Formula, Symmetry, Case, Theory, Remark, Result
CaPbTl2Se2Br2, R3m, shear strain of +3.6% between the [0001] and [11-20] directions, optB88-vdW, -, hole conductivity effective mass (directional harmonic mean) 0.385 m0
Ba2Mg3Sb2O2, I4/mmm, -, rMS-RPBEl, -, hole conductivity effective mass (directional harmonic mean) 0.363 m0
Cd4SnSiO8, P3m1, -, optPBE-vdW, -, hole conductivity effective mass (directional harmonic mean) 1.617 m0
C8H6Se2, P21/c, at 1 gigapascals, GLLB-SC, -, hole conductivity effective mass (directional harmonic mean) 2.524 m0
In7GaSe4S4, P3m1, under biaxial strain of +3% in the (0001) plane, r2SCAN+D3(BJ), -, hole conductivity effective mass (directional harmonic mean) 0.261 m0; strain-induced change in total energy 13.26 meV per atom; mean in-plane stress (negative in compression) 2.502 GPa
Gd2WO6, I-42m, -, DFT (PBEsol), -, hole conductivity effective mass (directional harmonic mean) 2.393 m0; maximum local spin moment 6.784 μ_B
Lu2SSe2, C2/m, atomic ordering with C2/m symmetry, r2SCAN meta-GGA, -, hole conductivity effective mass (directional harmonic mean) 0.397 m0; energy relative to the Immm ordering -17.43 meV per atom
Ne, Fm-3m, -, r2SCAN+D3(BJ), doubtful: two programs disagree under rVV10, hole conductivity effective mass (directional harmonic mean) 5.437 m0
CsSrCO3F, P-6m2, under biaxial strain of -1% in the (11-20) plane, r2SCAN meta-GGA, doubtful, hole conductivity effective mass (directional harmonic mean) 2.112 m0
Li2MgCl2Br2, Cmmm, -, HSE06 hybrid DFT, doubtful, hole conductivity effective mass (directional harmonic mean) 1.099 m0
Lu3IrO6, R-3, on the lattice of Sc3IrO6, r2SCAN meta-GGA, doubtful, hole conductivity effective mass (directional harmonic mean) 1.987 m0
SnH2F2, C2/c, at 2 gigapascals, rev-vdW-DF2, doubtful: it relaxed to a cell whose proportions differ from the given one's by over 8%, hole conductivity effective mass (directional harmonic mean) 0.856 m0
C6Al2Cl10N2S4, P-1, -1% [001] uniaxial strain, rVV10, -, hole conductivity effective mass (directional harmonic mean) 2.452 m0; strain-induced change in total energy 0.061 meV per atom; uniaxial normal stress (compression negative) -0.063 GPa
C26H26I2N2S3, P-1, -, PBEsol+D3(BJ), -, hole conductivity effective mass (directional harmonic mean) 4.770 m0
BaSrHfS4, Cmmm, +1% biaxial strain in the (001) plane, BLYP, doubtful, hole conductivity effective mass (directional harmonic mean) 0.883 m0
Zr3Pt2NiGe3, P3m1, -0.5% biaxial strain in the (11-20) plane, r2SCAN meta-GGA, -, hole conductivity effective mass (directional harmonic mean) 0.491 m0; strain-induced change in total energy 0.793 meV per atom; mean in-plane stress (negative in compression) -1.374 GPa